{"formula": "NbMoSi", "sg": "Ima2", "xc": "TPSS", "electronic density of states near the Fermi level (within about 0.2 eV) [states/eV per atom]": 0.826}
{"formula": "orthorhombic Y2Au2In", "sg": "Cmmm, orthorhombic", "xc": "DFT (r2SCAN)", "theoretical Eg [eV]": 0.0}
{"formula": "orthorhombic GeCl2", "sg": "P2_12_12_1, orthorhombic", "xc": "rVV10", "remark": "without LO-TO splitting", "top zone-centre optical mode [cm⁻¹]": 255}
{"formula": "tetragonal CaAgPtGe2", "sg": "I-4m2, tetragonal", "xc": "PET-OMAD-S (machine-learned potential)", "bulk modulus [GPa]": 93}
{"formula": "Ti2CGe MAX phase", "sg": "P63/mmc", "xc": "WC", "V/N [Å^3/atom]": 13}
{"formula": "tetragonal MoZnAl2", "sg": "I-4m2, tetragonal", "xc": "DFT-PBEsol", "bulk modulus [GPa]": 150}
{"formula": "rhombohedral Rb2ScInBr6", "sg": "R-3, rhombohedral", "xc": "DFT-PBEsol", "remark": "doubtful", "harmonic average of the effective mass of holes over crystal directions [m₀]": 0.809}
{"formula": "cubic YTiPtPd", "sg": "F-43m, cubic", "xc": "hybrid DFT (HSE06)", "V/N [Å^3/atom]": 19}
{"formula": "monoclinic MnVCo6In4", "sg": "C2/m, monoclinic", "xc": "optB86b-vdW", "net spin moment [μB per atom]": 0.5}
{"formula": "CuAg2SnTe4", "sg": "I-42m", "xc": "DFT (LDA)", "remark": "without LO-TO splitting", "top zone-centre optical mode [cm⁻¹]": 193}
{"formula": "trigonal ordered W0.5Mo0.5N", "sg": "P3m1, trigonal", "xc": "DFT (r2SCAN)", "V/N [Å^3/atom]": 12}
{"formula": "tetragonal SrAgGe3", "sg": "I4mm, tetragonal", "xc": "HISS", "theoretical Eg [eV]": 0.0}
{"formula": "rhombohedral LuRhF6", "sg": "R-3, rhombohedral", "xc": "SevenNet-0 (machine-learned potential)", "E_form [eV atom⁻¹]": -2.8}
{"formula": "CsPb2F5", "sg": "I4/mmm", "xc": "LDA (VWN)", "theoretical Eg [eV]": 3.5}
{"formula": "tetragonal MgZnCdHgSe4", "sg": "I-4, tetragonal", "xc": "MS-PBEl", "E_form [eV atom⁻¹]": -0.7}
{"formula": "tetragonal NbNiGe", "sg": "I4/mmm, tetragonal", "xc": "MACE-MPA-0 (machine-learned potential)", "bulk modulus [GPa]": 187}